{"compound": "rhombohedral InBN2", "space_group": "R32", "method": "LAK", "remark": "doubtful: it includes the strain energy of another functional's geometry", "energy of formation [eV per atom]": -0.2}